First-principles data

[r2SCAN] ZnAs2 (Pna21), carriers: holes, per-atom: 0.05: r2SCAN superconducting transition temperature at a doping of 0.05 holes per atom = 6.4 K, anisotropic T_c at a doping of 0.05 holes per atom (r2SCAN) = 6.6 K, r2SCAN λ_ep at a hole doping of 0.05 h⁺/atom = 0.77, r2SCAN logarithmically averaged phonon energy ħω_log at a doping of 0.05 holes per atom = 13.6 meV
[r2SCAN] NaLi2Sb (Fm-3m): mass density = 3.34 g/cm³, decomposition energy ΔE_d (compound minus competing phases) = -12 meV atom⁻¹, cohesive energy per atom = 2.39 eV/atom
[r2SCAN with spin-orbit coupling] In₂TeSe₂ (R3m, No. 160): band gap calculated with r2SCAN including spin-orbit coupling = 0.00 eV, r2SCAN topological gap = 0.00 eV
[r2SCAN+rVV10] Li₇F (R-3m, No. 166): ΔE_f = -0.77 eV/atom
[HSE06] CsAc2CuS4 (Cmcm): calculated E_g = 2.23 eV
[r2SCAN+rVV10 with independent particles and HSE06's gap, at long wavelengths] NbO₅P (P4/n, No. 85): IPA birefringence Δn(0) in the static limit = 0.104, static refractive index in the independent-particle approximation = 1.95
[the Wannier-Mott model (on r2SCAN's masses and permittivity)] ZrNBr (Pmmn): Wannier-Mott exciton binding energy = 0.173 eV, exciton Bohr radius (Wannier-Mott model) = 8.0 Å
[r2SCAN] ScTh₂Si₆ (P6/mmm, No. 191): mean atomic volume = 19.5 A^3/atom
[r2SCAN+rVV10] Ga₃InAsP₃ (Cm, No. 8): ΔE_f = -0.43 eV/atom
[r2SCAN+D4] HgLi₂O₂ (I4/mmm, No. 139): mass density = 7.18 g/cm³
[r2SCAN, from the optical spectrum] LiHg2In2 (Immm): intraband plasma energy ħω_p = 7.64 eV
[r2SCAN] LiCs₂PS₄ (C2/c, No. 15): clamped-ion permittivity ε_∞ computed with the r2SCAN functional = 3.17
[r2SCAN+rVV10] Al5AsO9 (Cmc21): mean atomic volume = 11.3 A^3/atom
[at 0 K, r2SCAN] VTl₂O₂F₃ (Cm, No. 8): maximum clamped Pockels coefficient r^S = 8.32 pm/V, largest n³r at constant strain = 45.6 pm/V, clamped (n³r/ε)_max with ε along the field = 2.73 pm/V
[PBEsol with the coupling to phonons] NbTi₃CN₃ (R3m, No. 160): γ = 11.07 mJ/(mol K²)
[r2SCAN, of the electrons alone, at long wavelengths] K₂OSeCl₄ (P4mm, No. 99): refractive index = 1.698, Δn = 0.196